Formula & Symmetry & System & Theory & Remark & Result & experiment \\
\hline
GeSi2C2Sn & P3m1, #156 & - & PET-OMat-S (machine-learned potential) & without LO-TO splitting & ω_max(Γ) 764 cm-1 & - \\
LiSbF2Br2 & Pmn21, #31 & (100) face, 5.9-Å-thick slab & PBE0@PBE & - & calculated direct gap Eg,dir 4.042 eV & - \\
CuIn2O4 & I41/amd, #141 & neutral lithium interstitial defect, 28-atom supercell, elemental reference states & PET-OMat-S (machine-learned potential) & - & defect formation enthalpy ΔHf -2.63 eV & - \\
InGaTe2 & R-3m, #166 & neutral tellurium-on-indium antisite defect, 28 atoms/cell & DFT-LDA & - & average DOS within approximately ±0.4 eV of the Fermi level 0.430 states/eV per atom & - \\
VWSi4 & Cmmm, #65 & (010) face, 3.9-Å-thick slab & DFT (PBEsol) & - & E_surf 2.53 J/m² & - \\
Si2CGe & Pmn21, #31 & (100) face, 8.6-Å-thick slab & DFT (PBE) & - & ionization potential (IP) 4.74 eV & - \\
AgCuCd & Imma, #74 & - & WC & - & average DOS within approximately ±0.4 eV of the Fermi level 0.342 states/eV per atom & - \\
MgZr3 & - & (111) thin film, around 10 angstroms thick, outermost magnesium swapped out for tin & DFT (PBE) & - & WF 4.08 eV & - \\
B1 AlN & - & - & DFT-LDA & - & calculated maximum bandgap in the neighbourhood of the Fermi energy 4.263 eV; calculated highest occupied to lowest unoccupied eigenvalue gap 4.263 eV & AlN (hexagonal, P63mc): band gap = 6.28 eV (0 K) \\
PtAg3 & Pm-3m & - & DFT (PBEsol) & - & average DOS within approximately ±0.4 eV of the Fermi level 0.325 states/eV per atom & - \\
GeSe2O6 & P21/c, #14 & (010) face, 7.0-Å-thick slab & DFT (r2SCAN) & - & electron affinity (EA) 3.99 eV & - \\
La2NbCrGe6 & P-3m1, #164 & - & DFT (PBEsol) & - & cell volume per atom 19.1 Å3/atom & - \\
Si2GeSn & P3m1, #156 & (11-20) face, slab thickness 8.2 Å, H-passivated & DFT (r2SCAN) & - & electron affinity (EA) 3.21 eV & - \\
Cu & - & (001) thin film, ~11 Å thick & DFT-LDA & doubtful & average DOS within approximately ±0.2 eV of the Fermi level 0.292 states/eV per atom & - \\
GeSi5N8 & I-4, #82 & neutral silicon monovacancy (site 1 of 2), 28 atoms/cell & DFT (PBE) & - & average displacement of first-nearest-neighbor atoms away from the defect site 0.196 angstrom; largest displacement magnitude among host-lattice atoms 0.233 angstrom & - \\
MoSTe & P-3m1 & sheet, 2 layers & DFT-LDA & - & energy of cleavage 0.20 J/m² & - \\